DFT-r2SCAN gives Re segregated at the Σ9 (114)[1-10] symmetric tilt grain boundary in bcc Mo (one solute atom per 0.84 nm²) (remark: this method missed its lab check) a segregation energy from a substitutional site in bulk Mo (negative if bound) (most stable site) of -0.56 eV.

DFT-r2SCAN predicts that Ti at the coincidence interface of Mo(110) with Ti-terminated TiN(111) (substituting on the most compressed Mo site, one solute atom per 0.98 nm², matched at 14:13 surface cells, rotated by 0.8°, TiN strained by 0.2% and -2.7%) (remark: not checked against measurements; an idealized interface, with no sites tried inside the TiN) has a segregation energy from a substitutional site in bulk Mo (negative if bound) of 0.16 eV.

RPBE gives W at the coincidence interface of Mo(110) with bcc Ta(110) (one solute atom per 0.63 nm², matched at 9:8 surface cells, rotated by 19.5°, Ta strained by 1.1% and 1.1%) (remark: not checked against measurements; an idealized interface, with no sites tried inside the Ta; an atom of the conductor has entered the other material) a segregation energy from a substitutional site in bulk Mo (negative if bound) (most stable site) of 0.00 eV.

DFT-r2SCAN gives Si at the Mo(110)/α-quartz SiO2(0001) coincidence interface with O-terminated SiO2 (substituting on the most compressed Mo site, one solute atom per 1.19 nm², matched at 17:6 surface cells, rotated by 4.7°, SiO2 strained by -0.9% and -4.3%) (remark: not checked against measurements; an idealized interface, with no sites tried inside the SiO2; the partner has distorted) a segregation energy from a substitutional site in bulk Mo (negative if bound) of 0.09 eV.